Simulation summary

The Sr_Hf–Sr_Hf center in orthorhombic HfO2 (space group Pca2_1) (charge 0, spin 1, about C1 symmetry, nucleus: O with 1 O at 2.07 Å and 4 Hf at 2.16 to 2.27 Å, 2.07 Å from the atom with the most spin) was studied in r²SCAN on HSE06 geometries (remark: the electron may be partly the host's own), where its electric quadrupole interaction constant eQV_zz/h of O-17 equals -5.35 MHz and its spin-up minus spin-down electron count in the atom's Voronoi cell equals 0.338 electrons.

Within r²SCAN on HSE06 geometries, the Mg_Al–F_O center in θ-Al2O3 (charge +1, spin 1/2, on the O site with 3 Al at a mean 1.83 Å and the Al site with 6 O at a mean 1.93 Å, about C1 symmetry, nucleus: O with 2 Al at 1.73 Å and 1 Mg at 1.93 Å, 2.82 Å from the atom with the most spin) (remark: HSE06, which gave the structure, may spread the hole too far) is found to have an electric quadrupole interaction constant eQV_zz/h of O-17 of 2.61 MHz and a spin-up minus spin-down electron count in the atom's Voronoi cell of 0.047 electrons.

The W_Hf–F_O center in ordered Hf0.5Zr0.5O2 (space group Pc) (polar orthorhombic phase, Hf and Zr in alternate (001) planes, charge -1, spin 1, on the O site with 2 Hf and 1 Zr at a mean 2.11 Å, about C1 symmetry, nucleus: O with 2 Zr at 1.99 to 2.10 Å and 1 W at 2.06 Å, 2.06 Å from the atom with the most spin) was studied in DD-PBE0 on HSE06 geometries (remark: the sign means little, as η is near 1), where its electric quadrupole interaction constant eQV_zz/h of O-17 equals -1.77 MHz.

Nb on Zr's site next to Si on Zr's site in monoclinic ZrO2 (space group P21/c) (charge 0, spin 1/2, about C1 symmetry, nucleus: O with 1 Nb at 2.00 Å and 2 Zr at 2.11 to 2.19 Å, 2.0 Å from the atom with the most spin) was studied in r²SCAN on HSE06 geometries, where its electric quadrupole interaction constant eQV_zz/h of O-17 equals -1.48 MHz and its spin-up minus spin-down electron count in the atom's Voronoi cell equals 0.032 electrons.